Calculated properties

According to LAK, InScYN3 (#156) (ε_biax = -2.25% in the (10-10) plane, all other strains zero) has a calculated VBM–CBM gap of 1.7 eV.
At the TM level, VRuIrGa (F-43m) shows a near-Fermi-level density of states (DOS, window half-width ≈ 0.2 eV) of 0.763 states/eV per atom, an average Fermi velocity of 1.652 10⁵ m/s, a spin polarization P close to the Fermi level of 91.99 % and a maximum local spin moment of 0.954 μB.